Simulation summary

1. Cd<sub>3</sub>SSe<sub>2</sub> (R3), +3% biaxial strain in the (0001) plane: PET-OMAD-S (machine-learned potential) total energy per atom referenced to zero strain 12.57 meV atom⁻¹, avg. in-plane stress (+ = tension) 2.437 GPa
2. Mg2CdZnO4 (P4/mmm), -1.5% biaxial strain in the (001) plane: GGA-PBEsol min. optical phonon freq. at Γ (imag. as negative) 95.99 cm^-1
3. Y<sub>2</sub>CoSn<sub>8</sub> intermetallic (P4/mmm): GGA-PBE mean atomic volume 24.7 A^3/atom
4. TeMoO<sub>6</sub> (P4mm): SevenNet-l3i5 (machine-learned potential) bulk modulus B<sub>0</sub> 144 GPa